Formula; Case; Theory; Remark; Result
bare InAs(110); "etch step (*As)(*AsH)(*F)InF2 → the surface without it + InF3(g) (InF3 leaving; once the site has reacted with 3 HF), 1.57 nm² cell"; RPBE//r2SCAN+rVV10; "not checked against measurements; it's only for a move to another site; the saddle may be that of another motion"; "activation barrier 0.70 eV; reverse barrier (from the adsorbed products) 0.94 eV; overall barrier (largest rise from any state to a later one, desorption included) 1.40 eV"
clean GaSb(110) surface; "reaction Bi(CH3)3(g) → Bi(CH3)2* + CH3* (dissociative adsorption; Bi(CH3)2 goes to the Sb atom and CH3 to the Ga atom) at two bonded surface atoms (bare Ga and bare Sb), slab model with a 1.58 nm² lateral cell"; r2SCAN+rVV10; "this method missed its lab check on barriers; a higher saddle may lie on the way"; "activation barrier (from the adsorbed state) 1.31 eV; transition-state energy (relative to the separated reactants) 0.45 eV; reverse barrier 1.96 eV; overall barrier (largest rise from any state to a later one) 1.31 eV"
otherwise H-covered Si(110); reaction SnH4(g) → SnH3* + H* (dissociative adsorption) at two top atoms that face each other across a trough (bare Si and bare Si), 1.25 nm² cell; r2SCAN+rVV10; "this method missed its lab check on barriers; no saddle was found"; activation barrier (from the start of the path) 0.00 eV
glassy Zn2SiO4; reaction Si-O + NH3 → Si-NH2 + H-O of one molecule with one Si-O bond, at one 1.65 Å bond selected for low product energy, attacked Si coordinated by 4 O, leaving O by 1 Si and 2 Zn, its other bonds at 119° and 123° to the breaking bond; PBE0-D3(BJ) on r2SCAN+rVV10 geometries; "barely checked against measurements; a learned potential made the glass; other bonds change too; probably about 0.2 eV too low, to judge by coupled cluster on molecules; the search is unsure in glasses with a metal; includes the molecule's move from another atom, where it may react more easily"; activation barrier (from the molecule's lowest state beside the bond) 0.38 eV